V-Co compound V2Co (I4/mcm) | SG4 | average volume per atom: 12 Å³ per atom
rutile-type NiF2 | HSE06 | computed minimum vertical band gap: 5.987 eV | largest atomic spin magnetic moment: 1.780 μB; vs measured: band gap = 9.0 eV, ordered moment = 2 μB (tetragonal, for Ni, 23 K)